DFT results

Crystal & Space group & Case & Functional & Remark & Result & measured \\
\hline
BBB adsorbed on the Al/Rh termination of RhAl(110) & - & - & rev-vdW-DF2 & - & Bader charge on the adsorbate (net) -0.98 e; work function change upon adsorption at one adsorbate per 1.01 nm² 0.10 eV; harmonic ν$_{max}$ of the adsorbate 1117 1/cm & - \\
vacancy-compensated Al-doped Pca2₁ Hf$_{0.5}$Zr$_{0.5}$O$_2$, Al on 6.25% of cation sites and vacancies on 1.56% of O sites & - & -1% biaxially strained (111) film, disorder represented by a single Hf$_{15}$Zr$_{15}$Al$_2$O$_{63}$ SQS, concerted polarization flip via Pbcm as the oxygens pass between cations from one side of their plane to the other & r²SCAN+rVV10 & - & mean anion displacement relative to the cations 0.746 angstrom; effective charge of an anion over its travel -2.02 e & - \\
gaseous GaH2(NiPr2) & - & name: (diisopropylamido)dihydridogallium & ωB97X-D3(BJ) & - & energy of zero-point vibrations 5.721 eV & - \\
substitutional Ru at a site 4.1 Å below the Cu(111) surface & - & - & r²SCAN+rVV10 on rescaled rev-vdW-DF2 geometries & the same calculation in rev-vdW-DF2 missed its lab check on pure metals & ΔE$_{sub}$ (Ru from Ru(s), Cu to Cu(s)) 1.00 eV & - \\
gas-phase reaction CuCp(PH3) → CuCp + PH3 & - & - & r²SCAN-D4//PBE0-D3(BJ) & this method missed its lab check & DH_298 (bond dissociation enthalpy) 213.2 kJ mol⁻¹ & - \\
a-Si$_3$N$_4$ with 4.3 NH$_2$/nm² and 4.3 NH/nm² & - & reaction Mo(CO)6 → MoC6O6(NH2)* (in which the surface's Si-N bond parts, with what it took from the surface in brackets) at a full inhibitor layer of butyltrihydroxysilane (bound by Si(nBu)(OH)3 + NH2* → SiC4H11O3* + NH3; 3.4 per nm²), 1.16 nm² of surface per supercell & rev-vdW-DF2//r²SCAN+rVV10 & not checked against measurements; from a constrained structure, not a true saddle; its edge-sharing tetrahedra may be unusually reactive; one patch of a glass that a learned potential made; the slab has a lower form & transition-state energy referenced to the reactants at infinite separation 4.03 eV; reaction barrier from the adsorbed state 4.45 eV; transition-state energy difference between the inhibited and uninhibited surfaces (inhibited − uninhibited, each at its best site) 2.99 eV & - \\
fluorite-type CoSi2 & Fm-3m & - & RPBE & - & lattice parameter a 5.3908 angstrom & a = 5.367 Å (CaF2 type (C1), X-ray diffraction) \\
bare W(110) surface & - & Si atom (bonded to 3 H and N, and to 2 W of the surface) of intact adsorbed trisilylamine, at a coverage of 0.88/nm² & PBEsol ΔSCF on r²SCAN+rVV10 geometries & its lab check passed, but had no case like this; partly dissociated, with a bond stretched by over 18%; at best metastable, as a reacted form is lower & Si 2p3/2 BE (vs. E$_F$, one-point calibration to experiment) 100.50 eV & - \\
amorphous SiOCN with 11% H (modelled as Si40O40N18C10H14) & - & reaction Si-C + HF → Si-F + H-C of one molecule with one Si-C bond, at one 1.98 Å bond picked for a low product, with the attacked Si bonded to 3 O and 1 C, and the leaving C to 2 H and 2 Si at angles of 101°, 102° and 140° to the bond & r²SCAN+rVV10 & this method missed its lab check on reaction energies; the glass is a bond-switching model & ΔE$_r$ with respect to the isolated gas molecule and the empty glass host (exothermic if < 0) -3.55 eV & - \\
reduced-density amorphous InGaZnO$_4$ (ρ = 4.75 g cm⁻³) & - & O atom (bonded to 3 In and 1 Zn at 2.10 to 2.43 Å), no defects, quench #3 & LAK on r²SCAN geometries & such values missed their lab check; a learned potential made the glass & electric quadrupole coupling constant C_Q of the O-17 nucleus 2.79 MHz & - \\
gas-phase reaction BH2(NEt2) → BH2 + NEt2 & - & - & r²SCAN-D4//PBE0-D3(BJ) & not checked against measurements & DH_298 (bond dissociation enthalpy) 515.4 kJ mol⁻¹ & - \\
In$_2$O$_3$ with an amorphous structure & - & In atom (bonded to 5 O; to 6 O without the defect; 2.48 Å from the defect) at an O vacancy (charge 0; the missing O was bonded to 4 In; nearest metals In at 1.6 Å, In at 1.8 Å, In at 2.4 Å, In at 2.5 Å and In at 3.7 Å) & LAK on r²SCAN geometries & such values missed their lab check, which had only other elements; a learned potential made the glass & quadrupole coupling constant C_Q of ¹¹⁵In -275 MHz & - \\